DFT results

Compound & Space group & Theory & Remark & ΔE_mix vs. P1 Cu2HgSnS2Se2 and P1 Ag2HgSnS2Se2 [meV per atom] \\
\hline
CuAgHgSnS2Se2 & P1 & LC-ωPBE & doubtful: it includes the strain energy of another functional's geometry & 8.548 \\